First-principles data

1. methylated a-SiO2 slab modeling SiOCH, bearing 2.8 Si-CH3 groups and 1.4 OH groups per nm², reaction [CHO2]* + Ru(EtCp)2 → EtCp* + [CHO2]Ru(EtCp) (Ru(EtCp)2 = bis(ethylcyclopentadienyl)ruthenium) at a full inhibitor layer of HCOOH (bound by HCOOH + OH* → CHO2* + H2O; 1.4 per nm²), 10 Pa gas pressure, 1.45 nm² cell: transition-state theory on ωB97M-V//r2SCAN+rVV10 (remark: not checked against measurements; one patch of a glass that a learned potential made; the slab may have a lower form; with estimated vibrations) Ea,des of the gaseous product at 250 °C (Arrhenius) 0.84 eV, log10(k_des/s⁻¹) of the gaseous product at 250 °C 8.8
2. hydroxylated monoclinic ZrO2 (-111) surface with a bridging OH density of 4.5 nm⁻², reaction O-H* + HfCp(NMe2)3 → O-Hf(C5H5)(NMe2)2* + HNMe2 (HfCp(NMe2)3 = (cyclopentadienyl)tris(dimethylamido)hafnium), 10 Pa gas pressure, 1.33 nm² cell: transition-state theory on HSE06-D3(BJ)//r2SCAN+rVV10 (remark: not checked against measurements; a lower, reacted state exists) Ea,des of the gaseous product at 250 °C (Arrhenius) 1.29 eV, log10(k_des/s⁻¹) of the gaseous product at 250 °C 5.4
3. a-Si3N4 slab terminated by NH2 (4.3 nm⁻²) and NH (4.3 nm⁻²), reaction [C5H7O2]* + TiCl4 → Cl* + [C5H7O2]TiCl3 at a full inhibitor layer of acetylacetone (enol) (bound by Hacac + NH2* → C5H7O2* + NH3; 3.4 per nm²), 10 Pa gas pressure, 1.16 nm² cell: transition-state theory on r2SCAN+rVV10 (remark: not checked against measurements; its edge-sharing tetrahedra may be unusually reactive; one patch of a glass that a learned potential made; the slab has a lower form; with estimated vibrations) Ea,des of the gaseous product at 250 °C (Arrhenius) 0.85 eV, log10(ν_des / s⁻¹) of the gaseous product at 250 °C 19.3, log10(k_des/s⁻¹) of the gaseous product at 250 °C 11.1
4. MoF5* + F* on a-HfO2 (from MoF6, 6.7 OH/nm², one O moved from the surface to Mo on relaxation), reaction MoOF5* + H2 → MoHOF4* + HF, 10 Pa gas pressure, 1.19 nm² cell: transition-state theory on r2SCAN+rVV10 (remark: not checked against measurements; one patch of a glass that a learned potential made; the precursor's own reaction is doubtful; with estimated vibrations) Ea,des of the gaseous product at 250 °C (Arrhenius) 0.67 eV, log10(ν_des / s⁻¹) of the gaseous product at 250 °C 15.8, log10(k_des/s⁻¹) of the gaseous product at 250 °C 9.4